{"compound": "Co_2 cluster on bare TiSi2(001) with the C54 (Strukturbericht) structure", "system": "lowest-energy structure found, surface reactions included", "method": "r2SCAN+rVV10", "remark": "may include a change of the surface itself; it reacts with the surface, and a lower structure may well be missing; the thin slab distorts; the surface is metastable, as it has a lower form", "shortest Co-Co internuclear distance in the cluster [angstrom]": 2.36, "shortest adsorbate–Si(surface) distance [angstrom]": 2.14, "qB(cluster) [e]": -1.86, "total Hirshfeld spin moment of the cluster [μ_B]": 1.5, "energy to detach the cluster from the support with its shape held frozen (positive if bound) [eV]": 8.73}
{"compound": "Co_n cluster (n = 5) on silylated α-cristobalite SiO2(101) (OSiMe3 coverage 2.4 nm⁻², OH coverage 2.4 nm⁻²)", "system": "most favorable lying-down configuration", "method": "r2SCAN+rVV10", "remark": "may include a change of the surface itself; an atom lies within the surface; the flat form may be barely stable, or a saddle; the flat form isn't level", "shortest Co-Co internuclear distance in the cluster [angstrom]": 2.23, "shortest adsorbate–H(surface) distance [angstrom]": 1.82, "qB(cluster) [e]": 0.44, "total Hirshfeld spin moment of the cluster [μ_B]": 9.1, "energy to detach the cluster from the support with its shape held frozen (positive if bound) [eV]": 1.30}